| crystal | space group | method | remark | energy of mixing from Si4Ge3Sn and Si4C3Sn in the P3m1 structure [meV/atom] |
|---|---|---|---|---|
| Si4Ge2CSn | P3m1 | GGA-PBE | doubtful: the cell and its end members may not have kept one structure | 163.9 |